compound  system  method  remark  reaction energy (each species adsorbed separately) [eV]
reaction Ir(cod)(Cp)* + O* → Ir(cyclo[CCHCHCHCH])(cod)* + OH* on Ir(100)  cod: 1,5-cyclooctadiene  r2SCAN+rVV10//rev-vdW-DF2  this method puts whole depositions too far uphill; an adsorbate's ring lies on the surface, and has nearly left its metal  -4.03